Simulation summary

Within r²SCAN, UO2 (Immm) is found to have a net magnetic moment μ of 0.67 μ_B/atom.
The (100) surface of tiemannite (HgSe) was studied in PBE, where its surface formation energy equals 0.10 J/m².
Within r2SCAN+rVV10, Sr2CuO3 (Immm) is found to have a density of 5.56 g/cm3, a formation energy with respect to competing phases of -38 meV atom⁻¹ and an energy of cohesion of 5.12 eV per atom.
RbFeBr3 (I4/mmm) was studied in r²SCAN, where its net magnetic moment μ equals 0.00 μ_B/atom.
Within r2SCAN+U, KCrF3 (I4/mcm) is found to have a spin polarisation of the current along its most favourable direction of 0.0 %, a largest altermagnetic splitting between spin-up and spin-down bands of 0.00 eV, an average altermagnetic (AM) splitting of opposite-spin bands of 0.000 eV and an energy of the lowest non-altermagnetic order relative to the lowest altermagnetic order of -38.0 meV per magnetic atom.
Cs2Ba(O2)2 (I-42d) was studied in r²SCAN, where its V/N equals 22.9 Å^3/atom.
Sr2SiP4 (I-42d) was studied in PBEsol, where its density equals 3.35 g/cm3.
LiMnH3 (R3c) was studied in r²SCAN, where its density equals 2.46 g/cm3, its formation energy with respect to competing phases equals 50 meV atom⁻¹ and its energy of cohesion equals 2.54 eV per atom.
Within PBE, K2LiScSb2 (Ibam) is found to have a formation energy per atom of -0.71 eV per atom.
Within DD-RSH-CAM with spin-orbit coupling, SrCa2F6 (P-3m1) is found to have a computed bandgap energy of 13.12 eV.
CsAg2GaF6 (R3) was studied in r2SCAN+rVV10, where its bulk modulus equals 53 GPa.
Within r²SCAN, LuIrBe (I4_1md) is found to have a formation energy per atom of -0.72 eV per atom.
AuRhTeBr2 (P2_1/m) was studied in r2SCAN+rVV10, where its net magnetic moment μ equals 0.00 μ_B/atom.
TcOCl2·2H2O (C2/m) was studied in r2SCAN+rVV10, where its largest atomic magnetic moment equals 0.37 μ_B, its magnetization equals 0.00 T and its energy gain of the FM state over the most stable alternative spin configuration equals -30 meV per magnetic atom.
Within PBEsol+DMFT at 600 K with a fixed double counting, paramagnetic, Ti2MnAl (F-43m) (double counting: fixed, kelvin: 600) is found to have a gap in the paramagnetic DMFT spectral function of 0.0 eV, a largest long-lived local moment along one axis in paramagnetic DMFT of 0.6 μ_B and a largest unscreened (instantaneous) local moment along one axis within DMFT of 2.26 μ_B.
Within r²SCAN, InCl (Fm-3m) is found to have a computed minimum vertical gap between the valence and conduction bands of 1.60 eV.